Calculated properties

Formula, Symmetry, Case, Method, Remark, Result
Ca₂MgNi₂(100), Immm, 12.4 Å film, r2SCAN+rVV10, -, vacuum work function 3.18 eV
Hf2TaGe2, P4/mbm, -, PBEsol, without LO-TO splitting, top zone-centre optical mode 280 cm⁻¹
Ta2Co2AlSb, I-42d, "(110) surface, 4.1 Å film", HSE06, doubtful: it includes the strain energy of another functional's geometry, specific surface energy 2.40 J m-2
ordered K₀.₅Na₀.₅RuO₃, C2/c, -, optPBE-vdW, not the ground state, largest local magnetic moment (spin contribution) 0.602 μ_B
SrZn2InGa, Imm2, -, r²SCAN, -, atomic volume 21.9 Å³ per atom
Sr₅Cu₃, Fmmm, "silver atom occupying a copper lattice site (site 3 of 3), 1 in 12", HSE06, -, density of states within about 0.4 eV of the Fermi energy 0.586 states/eV per atom
Mn₄Co₈ZnIn₃, Pm3̄m, -, PBEsol, -, formation enthalpy 0.05 eV atom⁻¹
TiNi₆Ge₆(101̄1), P6/mmm, 3.8 Å film, PBEsol, -, total magnetic moment per atom 0.00 Bohr magnetons per atom
Pd₃Ag₈, C2/m, -, r²SCAN, -, formation enthalpy -0.07 eV atom⁻¹
CdHgC4N4Se4, P1, "Bi substituting for Se, 1 in 8", PBEsol, doubtful: the cell isn't fully relaxed, total spin magnetic moment of the cell 1 μ_B; largest local magnetic moment (spin contribution) 0.183 μ_B
Ti4MnFe2Pd, P4/mmm, -, SevenNet-0 (machine-learned potential), -, atomic volume 13.7 Å³ per atom
ZrTeHI, -, "Se substituting for Te in a sheet, 1 in 9", GAM, doubtful, electron affinity 2.84 eV